Na<sub>2</sub>FePo<sub>2</sub> (No. 72) (double counting: following, kelvin: 600) was studied in PBEsol+DMFT at 600 K, where its magnetic-ion contribution to the states at the poorer edge of that gap equals 0.0 %.
Within PBEsol+DMFT at 600 K, Li<sub>2</sub>VBr<sub>4</sub> (No. 65) is found to have a magnetic-ion contribution to the states at the poorer edge of that gap of 84 %.